Calculated properties

NiAu3 (P4/mmm), Ag_Au defect (next to 12 Au), 1 in 24 | r²SCAN | DOS near E_F (about ±0.4 eV): 0.846 states/eV per atom
RbVOI4 (C2/m) | SCAN+rVV10 | DOS near E_F (about ±0.4 eV): 0.349 states/eV per atom | spin polarisation in the vicinity of the Fermi level: -0.52 % | maximum spin magnetic moment on a single atom: 1.324 μB
Au4Cu3 (I4/mmm) | EAM (force field) (remark: doubtful: it relaxed to a cell whose proportions differ from the given one's by over 8%) | shear modulus (VRH average): 35.47 GPa | Young's modulus E in the Hill approximation: 100.2 GPa | second-order elastic constant C11: 233.4 GPa | second-order elastic constant C12: 145.7 GPa | second-order elastic constant C13: 184.0 GPa | second-order elastic constant C33: 214.4 GPa
NiAg2Cu5 (R3m) | SevenNet-l3i5 (machine-learned potential) | shear modulus (VRH average): 35.79 GPa | Young's modulus E in the Hill approximation: 98.23 GPa | second-order elastic constant C11: 204.1 GPa | second-order elastic constant C12: 116.0 GPa | second-order elastic constant C13: 84.26 GPa | second-order elastic constant C33: 183.7 GPa
Ta3WN4 (C2) | r²SCAN | W–neighbour distance averaged over the 6 closest atoms: 2.220 Å | Ta–neighbour distance averaged over the 6 closest atoms: 2.217 Å
YPd3Au4 (Immm), (100) facet, 5.9 Å film | r²SCAN | average nearest-neighbor distance: 2.820 Å | film thickness measured between the outermost atomic centers: 4.066 Å | separation of the closest pair of atoms: 2.769 Å
HfPtAl (P-62m), Pd_Pt defect (next to 3 Al and 6 Hf), 1 in 9 | MACE-MPA-0 (machine-learned potential) | substitution energy: 0.97 eV
Y5Ge3O (P63/mcm) | PBEsol | DOS near E_F (about ±0.4 eV): 0.408 states/eV per atom
Y2ZnIn, (110)-cut slab, about 10 Å thick | LDA | theoretical band gap: 0.00 eV
Hf2Zr3N4 (P-3m1), Vac_Zr^{0} defect (6-fold site), 36-atom cell, from the pure elements | r²SCAN+SOC (remark: doubtful: it includes the strain energy of another functional's geometry) | formation enthalpy: 2.02 eV
ordered Ga0.5Al0.5As0.25Sb0.75 (C2), P_As defect, 1 in 4 | evGW0@r²SCAN | theoretical maximum bandgap in the neighbourhood of the Fermi energy: 1.245 eV | theoretical energy separation between the highest filled and lowest empty states: 1.245 eV
ordered InP0.2As0.8 (I4/mmm), (100) facet, 4.0 Å film | PBEsol | DOS near E_F (about ±0.2 eV): 0.341 states/eV per atom